DFT results

Crystal, Space group, System, Functional, Result
Cs2RuBr5Cl, I4mm, -, MACE-MPA-0 (machine-learned potential), Hill shear modulus 4.97 GPa; modulus of elasticity (Hill average) 12.90 GPa; Γ-point frequency of the computational cell's topmost phonon branch 256.5 cm-1; Poisson's ratio from the Hill-averaged bulk and shear moduli 0.299; longitudinal wave velocity of the polycrystalline aggregate 2.068 km s⁻¹; isotropic aggregate V_S 1.108 km s⁻¹
Pd4S (tetrapalladium sulfide), No. 114, [100] axis strained uniaxially by +3.6%, HSE03, "density of states within about 0.2 eV of the Fermi energy 0.398 states/eV per atom; ΔE vs. the undeformed cell 6.376 meV per atom; σ (uniaxial, tension positive) 3.777 GPa"
CaSbS2Br, C2/m, -, optB88-vdW, direction-averaged hole mass m_h (harmonic mean) 2.886 m0
ZrSi4C5, P3m1, -, PBEsol, volume 11.4 Å^3/atom
In5Ga2Sb7, No. 119, -, PET-OMAD-S (machine-learned potential), K_0 43 GPa
Bi2Te3-type indium(III) telluride, -, [0001] axis strained uniaxially by -1.2%, HSE06+D3(BJ), "density of states within about 0.2 eV of the Fermi energy 0.163 states/eV per atom; ΔE vs. the undeformed cell 0.581 meV per atom; σ (uniaxial, tension positive) -0.552 GPa"
CrSi2 (chromium disilicide), No. 70, "(001) biaxial strain, ε_∥ = +3%, ε_⊥ = 0", rev-vdW-DF2, ΔE vs. the undeformed cell 25.70 meV per atom; mean in-plane stress (negative in compression) 10.65 GPa
Cu3GeN, No. 221, -, PET-MAD-S 1.6 (machine-learned potential), Hill shear modulus 19.60 GPa; modulus of elasticity (Hill average) 55.92 GPa; elastic stiffness constant C11 175.9 GPa; elastic stiffness constant C12 101.7 GPa; elastic stiffness constant C44 12.41 GPa; Poisson's ratio from the Hill-averaged bulk and shear moduli 0.426